Computed values

InGaZnO4 in the amorphous phase, Ga atom (bonded to 4 O; 3.45 Å from the defect) at interstitial H (charge -1; as a hydroxyl; nearest metals Zn at 2.4 Å, Ga at 2.4 Å, Zn at 2.7 Å, In at 3.1 Å and In at 3.3 Å) by HSE06 on r2SCAN geometries (remark: such values missed their lab check; a learned potential made the glass; metals trap two of the electrons, and in HSE06 such forms are almost never as stable as charge +1; includes a lasting rearrangement of the glass) -> ⁷¹Ga NMR quadrupolar coupling parameter C_Q -18.6 MHz